{"compound": "excess argon atom in a-Ti35Al15N50", "system": "in one cell, at the most stable site, with nearby atoms Ti 2.44, Al 2.70, N 2.70, N 2.76, Ti 2.89, Ti 3.03 Å away", "method": "r2SCAN", "remark": "a most stable site has a host atom moved to another place, and a lower one may have been missed; a learned potential made the glass", "Ar vibrational frequency (frozen host, lowest of three modes) [1/cm]": 151, "rigid-host ν_vib(Ar) for the middle of the three modes [1/cm]": 224, "ν_max of the three Ar modes (host fixed) [1/cm]": 256}